With DFT-PBEsol, we obtain for MgTi<sub>11</sub>Si<sub>8</sub> (space group P4/m) (+1.6% biaxial strain in the (001) plane) an average DOS within approximately ±0.4 eV of the Fermi level of 0.748 states/eV per atom.
With DFT-PBE, we obtain for MgCdZn2O4 (space group Pm) an electron effective mass m* of 0.17 m_e.
Calculations on WTiO<sub>4</sub> (space group Cmmm) (+3.38% shear strain between [100] and [010]) with DFT-PBEsol yield a calculated energy gap of 0.00 eV.
Calculations on ordered Mg<sub>0.5</sub>Zn<sub>0.5</sub>Se (space group P3m1) (-0.8% biaxial strain in the (0001) plane) with DFT-PBEsol (remark: without LO-TO splitting) yield a highest-frequency Γ mode without LO–TO splitting of 294 cm-1.
With DFT-PBE, we obtain for SnPbSi<sub>4</sub>Ge<sub>6</sub> (space group Pm) (-4.5% biaxial strain in the (010) plane) an average DOS within approximately ±0.4 eV of the Fermi level of 0.082 states/eV per atom, a ΔE vs. the undeformed cell of 44.14 meV/atom and an average of the two in-plane principal stresses (tension taken as positive) of -6.320 GPa.
With DFT (r2SCAN), we obtain for MgZn<sub>2</sub>O<sub>3</sub> (space group P3m1) an average volume per atom of 11.9 Å3/atom.
Calculations on CaPbTi<sub>2</sub>O<sub>6</sub> (space group Pmm2) with MACE-MPA-0 (machine-learned potential) (remark: without LO-TO splitting) yield a highest-frequency Γ mode without LO–TO splitting of 772 cm-1.
With DFT-PBE, we obtain for Cs2TlGaF6 (space group Fm-3m) a VRH Poisson's ratio of 0.335, a polycrystalline longitudinal sound velocity of 3.115 km s⁻¹, a shear sound speed (polycrystalline) of 1.552 km s⁻¹ and a Debye temperature from elastic wave velocities of 189.7 K.